Simulation summary

r²SCAN with the RPA's correction run on SrPd3Be2 (P6/mmm, no. 191), Vac_Pd^{0} defect finished: V_Pd formation energy (RPA-corrected) = 2.60 eV